Simulation summary

beta-gallium oxide, oxygen vacancy complexed with gallium-site beryllium, Ga site with 6 O neighbours at a mean 2.00 Å and O site with 3 Ga neighbours at a mean 1.87 Å, magnetic moment 1 μ_B at q = 0 and 0 μ_B at q = -1, metastable configuration at q = 0 by HISS + one-dimensional multiphonon theory with HSE06 coupling (remark: one charge is never the lowest (negative U); such values missed their lab check badly, and real capture can be far faster) -> direct multiphonon electron capture cross-section at 300 K, charge state 0 1.2e-14 cm²
(001) facet of SnF4, reaction Sn* + PEt3(g) → Sn(PEt3)* at a top Sn atom (originally bonded to 6 F), 1.65 nm^2 surface supercell by HSE06-D3(BJ)//r2SCAN+rVV10 (remark: not checked against measurements; a state may be metastable) -> reaction energy of ligand uptake -2.61 eV
alpha-quartz SiO2 (space group P3221), Ge on Si's site next to a vacancy of O, net spin 0 μB at charge 0 and 1 μB at charge -1 by DD-r2SCAN (remark: the same atoms are lower as another defect) -> acceptor level (0/-) above Ev 8.78 eV, acceptor level (0/-) below Ec 1.80 eV
gaseous Ir(OAc), name: (acetato)iridium by binary-encounter-Bethe (BEB) theory on G0W0 levels//ωB97X-D3(BJ) (remark: not checked against measurements; a ground state's spin is unsure) -> total ionisation cross section σ_ion for 8 eV electrons 0.00579 Å², total ionisation cross section σ_ion for 10 eV electrons 0.672 Å², total ionisation cross section σ_ion for 12 eV electrons 1.74 Å², total ionisation cross section σ_ion for 15 eV electrons 3.66 Å², total ionisation cross section σ_ion for 20 eV electrons 6.96 Å², total ionisation cross section σ_ion for 30 eV electrons 11.5 Å²
cubic diamond (carbon), magnesium-vacancy complex, net magnetization 3 μB (q = -1), 2 μB (q = -2) by HSE06 hybrid DFT (remark: the spin is unsure; such values missed their lab check) -> photoluminescence linewidth at 0 K for recombination of a conduction-band electron with the defect in charge state -1 0.21 eV, photoluminescence linewidth at 0 K for recombination of a valence-band hole with the defect in charge state -2 0.21 eV
TiAl (titanium aluminide) (space group P4/mmm), interstitial bromine atom, lowest-energy site, Br coordinated by 2 Al and 4 Ti, host Al atoms pushed off their lattice sites, referenced to Br2 gas by RPBE on rescaled r2SCAN geometries (remark: not checked against measurements; run without spin, though r2SCAN would give the crystal moments) -> energy of solution ΔE_sol (ZPE not included) 3.96 eV, impurity solution energy after r2SCAN zero-point correction 3.99 eV
bare Pt(111), ordered monolayer of the carboxylic acid C7H5F9O2 (R-COOH → RCOO* + ½ H2, R = 1H,1H,2H,2H-perfluorohexyl), 2.5 molecules per nm², 1 per cell by optB88-vdW on rev-vdW-DF2 geometries (remark: not checked against measurements; noisy by about 0.05 eV) -> Φ_bare 5.98 eV
amorphous In-Ga-Zn oxide (In:Ga:Zn = 1:2:1), O atom (neighbours Ga at 1.80 Å (which has 4 O), Ga at 1.97 Å (5 O), Zn at 2.03 Å (4 O), Zn at 2.49 Å (5 O); 2.17 Å from the defect) at an O vacancy (charge +2; the missing O was bonded to 2 Ga and 2 Zn; nearest metals Ga at 2.1 Å, Zn at 2.2 Å, Zn at 2.5 Å, Ga at 2.6 Å and Ga at 3.4 Å) by r2SCAN with a full core hole (remark: such values missed their lab check; a learned potential made the glass) -> ΔE_onset (O K-edge XAS, relative to the same atom without the defect) -0.54 eV, O K-edge absorption centroid shift relative to the same atom without the defect -0.63 eV
otherwise clean InAs(110), reaction C2H5* → H* + C2H4(g) (β-hydride elimination; the group's β H atom goes to a surface As atom that is three or more bonds from its site) at two bonded surface atoms (In-C2H5 and bare As), 1.57 nm² cell by r2SCAN+rVV10 (remark: not checked against measurements) -> activation energy from the start of the reaction path 1.34 eV, Eb,rev referenced to the adsorbed products 0.82 eV
clean a-Al2O3 slab, C atom (bonded to 3 H and C; one of 2 alike) of intact adsorbed acetylacetone (enol), surface concentration Γ = 0.90 nm⁻² by HSE06 ΔSCF on r2SCAN+rVV10 geometries (remark: one small patch, and a learned potential made the glass; at best metastable, as a reacted form is lower) -> C 1s core-level binding energy (CLBE, from the surface's pre-adsorption vacuum level, aligned to one measured peak) 290.89 eV
gas-phase protolysis B(CH3)3 + CH3C(O)OH → B(CH3)2(OC(CH3)(O)) + CH4 by ωB97M-V//ωB97X-D3(BJ) (remark: this method missed its lab check on activation energies) -> enthalpy of the singlet transition state relative to the separated reactants at 298 K 27.9 kJ/mol
addition channel of the gas-phase WO2Cl2 + HCOOH reaction leading to WO(HCOO)(OH)Cl2 by ωB97X-D3(BJ) -> net atomic charge of W in the product from Hirshfeld population analysis 0.78 e
a Ge dangling bond (backed by two Si and one Ge) near the interface of SiO2 on relaxed Si0.5Ge0.5(001), 1.4 Å into the Si0.5Ge0.5 from interface 1, total charge 0, reaction: Ge-F + H2O → Ge-OH + HF by HISS (remark: one path at one site in one model; not checked against measurements) -> ΔE‡ (forward) 1.13 eV, reverse activation energy 0.96 eV, reaction energy, ΔE 0.17 eV
ZrSiO4 (zirconium silicate) (space group I41/amd), interstitial hydrogen atom complexed with zirconium-site lanthanum, charge +2, spin 1, about C1 symmetry, nucleus: Si with 4 O at 1.60 to 1.64 Å, 1.64 Å from the atom with the most spin by HSE06 hybrid DFT (remark: the defect's images may have set the spin's place) -> Voronoi atomic spin population ρ -0.015 electrons, Ns↑ − Ns↓ in the atom's PAW sphere -0.004 electrons, integrated p spin density inside the atomic PAW sphere -0.010 electrons, d contribution to the site's PAW-sphere spin magnetisation -0.003 electrons
free-standing (100) slab of polar orthorhombic (Pca21) HfO2 with 6 cation layers, spontaneous polarization along c, 1×2 cell, bare surfaces, 1 Hf replaced by Si per 51 Å² cell, dopants in the outermost cation plane by r2SCAN on r2SCAN+rVV10 geometries (remark: the same calculation in r2SCAN+rVV10 missed its lab check; the doped film is only metastable; includes the doped film's leaving its phase with the dopants in the middle) -> energy change on moving Si from the middle of the film to this site (negative if favorable) -0.186 eV per Si
Mg-for-W substitution in amorphous W39Si23N38, site-averaged by r2SCAN meta-GGA (remark: not checked against measurements; a learned potential made the glass; sites were chosen for an easy hop of the host's atom) -> defect-pair binding energy with a neighbouring V_W (positive: attractive, negative: repulsive) 0.17 eV
adsorbate-free β-Si3N4(0001), surface Si atom (bonded to 3 N, and to O of the adsorbate; 0.2 Å below the adsorbate-free surface's top heavy atom) beside reacted HCOOH (split into OH (on Si) and CHO (on N and Si)), surface concentration Γ = 0.67 nm⁻² by r2SCAN on r2SCAN+rVV10 geometries (remark: the surface is metastable, as it has a lower form; other products may be lower) -> Bader atomic charge q(Si) in the electronic ground state 3.10 e, Bader charge on core-ionised Si, counting the hole's positive charge 3.10 e
wurtzite ZnO with In on 8.33% of the cation sites and compensating vacancies on 4.17% of the cation sites, stress-free, one quasi-random Zn42In4O48 cell by DFT-LDA (remark: not checked against measurements) -> electromechanical coupling factor kt² 19.1 %
amorphous In-Ga-Zn oxide (In:Ga:Zn = 2:1:3), Zn atom (bonded to 3 O; to 4 O without the defect; 1.88 Å from the defect) at an O vacancy (charge 0; the missing O was bonded to 2 In, 1 Ga and 1 Zn; nearest metals In at 1.7 Å, Zn at 1.9 Å, Ga at 2.1 Å, In at 2.7 Å and Zn at 3.7 Å) by r2SCAN meta-GGA (remark: such values missed their lab check; a learned potential made the glass) -> ⁶⁷Zn quadrupole coupling constant (C_Q) 21.2 MHz, quadrupole asymmetry parameter η 0.79
hydroxylated m-HfO2(-111) slab with 2.3 singly coordinated and 2.3 bridge-bonded OH groups per nm² of surface, surface Hf atom (bonded to 7 O; 1.8 Å below the adsorbate-free surface's top heavy atom) beside intact adsorbed NbCl5, surface concentration Γ = 0.76 nm⁻² by r2SCAN ΔSCF on r2SCAN+rVV10 geometries (remark: its lab check passed, but had no case like this; a bond of the surface opens; less sure for a transition metal in a compound) -> Hf 4f7/2 binding energy shift relative to the substrate peak 0.17 eV, initial-state contribution to the Hf 4f7/2 core-level shift relative to the substrate peak 0.09 eV, ΔBE_final(Hf 4f7/2) vs. substrate peak 0.08 eV
bare AlN (10-10) substrate, surface Al atom (bonded to 4 N, and to Zr of the adsorbate; 1.0 Å below the adsorbate-free surface's top heavy atom) beside reacted ZrCp(NMe2)3 (split into C9H17N2Zr (on Al and N) and C2H6N (on Al)), surface concentration Γ = 0.59 nm⁻² by r2SCAN ΔSCF on r2SCAN+rVV10 geometries (remark: its lab check passed, but had no case like this; other products may be lower) -> Al 2p3/2 binding energy shift relative to the substrate peak 0.19 eV, initial-state contribution to the Al 2p3/2 core-level shift relative to the substrate peak 0.27 eV, ΔBE_final(Al 2p3/2) vs. substrate peak -0.08 eV
clean Al(111) surface, surface Al atom (bonded to 9 Al, and to C of the adsorbate; 0.2 Å above the adsorbate-free surface's top heavy atom; one of 2 alike) beside intact adsorbed CF2, surface concentration Γ = 0.91 nm⁻² by PBEsol ΔSCF on r2SCAN+rVV10 geometries (remark: its lab check passed, but had no case like this; at best metastable, as a reacted form is lower) -> Al 2p3/2 core-level binding energy relative to EF (calibrated against one experimental peak) 72.63 eV, Al 2p3/2 binding energy shift relative to the substrate peak -0.02 eV
bare Ir(111), C atom (bonded to 3 H and N) of intact adsorbed MeNH2, coverage 0.98 per nm² by PBEsol ΔSCF on r2SCAN+rVV10 geometries (remark: not checked against measurements) -> core-level C 1s binding-energy shift (relative to C bonded to 3 H and N in gaseous MeNH2, after adding the adsorbate-free surface's work function) -0.49 eV
TiSi2 (titanium disilicide) (space group Fddd), randomly placed Sn atoms on Si sites, concentration 4% on the silicon sublattice, 2.9 per 100 sites overall, frozen ions, orientationally averaged by PBEsol + Kubo-Greenwood (remark: the extrapolation to zero broadening is over 20% unsure; may be somewhat high, as the method gives the perfect crystal a resistivity too) -> ρ0 7.3 micro-ohm cm, residual resistivity per unit defect concentration 2.6 μΩ cm per % of sites
rupture of the Si–O linkage of Si(OSiH3)3-OH (a molecular model of SiO2) in water on attack by HO2⁻ (whose O–O linkage stays intact), 3 added explicit waters, c(etchant) = 1 mol/L, along the associative path by r2SCAN-D4/SMD//B3LYP-D4 (remark: this method missed its lab check) -> log10 of the Eyring rate constant per bond (s⁻¹) at 25 °C and 1 M etchant 0.6
monoclinic HfO2(010) between Pt(111) electrodes, Pt atom (bonded to 1 C at 1.98 Å, 6 Pt at 2.70 to 3.08 Å and 1 Hf at 3.06 Å; bonded to the added C; 0.3 Å outside the electrode's outer plane) at C on O's site (1.3 Å outside the electrode's outer plane) in a stack by r2SCAN ΔSCF (remark: atoms' shifts narrowly missed their lab check; one small model of the interface; atoms move off their sites) -> Pt 4f CLS vs. the same atom with the defect absent 0.33 eV
the reaction Al(Me-amd)I* → Al(Me-amd)* + I* on Al-terminated Ni2Al3(10-11), Me-amd: N,N'-dimethylacetamidinate by RPBE//rev-vdW-DF2 (remark: this method puts whole depositions too far uphill) -> ΔrE for separately adsorbed species 0.24 eV
a-InGaZnO (In:Ga:Zn = 1:4:1), O atom (of a hydroxyl; neighbours Zn at 2.09 Å (which has 4 O), In at 2.13 Å (5 O), Zn at 2.22 Å (5 O); H at 1.041 Å; 1.04 Å from the defect) at interstitial H (charge -1; as a hydroxyl; nearest metals Zn at 2.4 Å, Ga at 2.5 Å, In at 2.6 Å, Zn at 2.7 Å and Zn at 2.7 Å) by LAK ΔSCF on r2SCAN geometries (remark: a learned potential made the glass; it may ionize in a larger cell; metals trap two of the electrons, and in HSE06 such forms are almost never as stable as charge +1; without the cell's charged background, about 0.2 eV higher per unit of positive charge) -> O 1s core-level shift (CLS) from the mean O binding energy in the pristine film -0.23 eV
Si–N bond scission by aqueous HF/HCl in the SiN_x model cluster Si(NH2)2(OH)-N(SiH3)2, associative route in 1 M pre-associated etchant with 3 extra explicit solvent waters, an alternative to the lowest-lying route located by ωB97M-V/C-PCM//B3LYP-D4 (remark: this method missed its lab check; ωB97M-V's Si-N barriers are far below those from measured etch rates) -> overall free-energy barrier ΔG‡ (25 °C, largest climb from the reactants or any earlier minimum) 60.9 kJ/mol
ZrSi2 (zirconium disilicide) (space group Cmcm), migration of the argon interstitial, host Si pushed off its site and replaced by Ar in the relaxed initial state by r2SCAN+rVV10 on rescaled r2SCAN geometries (remark: not checked against measurements; the small cell strains the saddle, raising its energy; reaching this path from the most stable site may cost more) -> diffusion barrier in the (010) plane without zero-point correction 0.85 eV, activation energy for migration in the (010) plane including r2SCAN zero-point energy 0.83 eV
HfZrO4 (space group Pc), Rh on Hf's site, net spin 1 μB at charge 0 and 0 μB at charge -1 by r2SCAN meta-GGA (remark: the host also self-traps holes; such values missed their lab check) -> photoluminescence linewidth at 0 K for recombination of a valence-band hole with the defect in charge state -1 0.47 eV
MgO (space group Fm-3m), Pd on Mg's site, charge 0, spin 1, about Oh symmetry, nucleus: Mg with 6 O at 2.10 to 2.11 Å, 2.98 Å from the atom with the most spin, mean of 12 alike by DD-PBE0 on HSE06 geometries -> CQ(²⁵Mg) 1.37 MHz, Voronoi atomic spin population ρ -0.003 electrons